Simulation summary

| Compound | Case | Theory | Remark | log10(r_net / s⁻¹) per site at 150 °C, competing reactions neglected | log10(r_net / s⁻¹) per site at 250 °C, competing reactions neglected | log10(r_net / s⁻¹) per site at 350 °C, competing reactions neglected | log10(r_net / s⁻¹) per site at 450 °C, competing reactions neglected |
|---|---|---|---|---|---|---|---|
| amorphous SiO2 film surface with an areal OH density of 4.1/nm² | reaction O-H* + SiH(NMe2)3 → O-SiH(NMe2)2* + HNMe2 (SiH(NMe2)3 = tris(dimethylamino)silane), supercell area 1.45 nm², p_gas = 10 Pa | transition-state theory on optB88-vdW//r2SCAN+rVV10 | r2SCAN+rVV10 missed its lab check on sticking probabilities; one patch of a glass that a learned potential made; the slab has a lower form | 3.4 | 3.1 | 2.1 | 1.3 |
| a-Si3N4 slab terminated by NH2 (4.3 nm⁻²) and NH (4.3 nm⁻²) | reaction NH2* + PhCOOH → C7H5O2* + NH3 (PhCOOH = benzoic acid), supercell area 1.16 nm², p_gas = 10 Pa | transition-state theory on r2SCAN+rVV10 | this method missed its lab check on sticking probabilities; its edge-sharing tetrahedra may be unusually reactive; one patch of a glass that a learned potential made; the slab has a lower form | 0.7 | 0.4 | 0.1 | 0.0 |